crystal  space group  case  method  result
CaPt2AlSn  P4/nmm  +2% uniaxial strain along [110]  vdW-DF3-opt2  density of states within about 0.2 eV of the Fermi level 0.562 states/eV per atom; energy relative to the unstrained cell 0.565 meV/atom; uniaxial stress, positive in tension 0.494 GPa
Ca3Se2S  Pm, No. 6  -  LDA  calculated smallest direct gap 2.241 eV
Ni2SrO3  Cmmm, No. 65  -  PET-OMat-S (machine-learned potential)  shear modulus (Hill average) 50.35 GPa; Young's modulus (Hill average) 125.6 GPa; Poisson's ratio (Hill average) 0.248; longitudinal speed of sound in a polycrystal 5.357 km/s; transverse speed of sound in a polycrystal 3.103 km/s; elastic Debye temperature 431.8 K
Cu3Co  Immm  -  r²SCAN  volume 11.5 Å³/atom